DFT results

formula, symmetry, theory, electron mass parallel to the c-axis [m_0], conduction-band effective mass along b [m_0]
monoclinic PrMoO₄Cl, "P2₁/c, No. 14", r²SCAN, 1.9, 3.5